DFT results

According to r2SCAN+rVV10, an Ag(001) coating on WO3(−101) (remark: this method failed a lab check: a work of adhesion's change between two substrates) has a work of separation of 0.72 J/m², a work of adhesion (at most twice the metal's surface energy) of 0.72 J/m² and a contact angle of 116 degrees.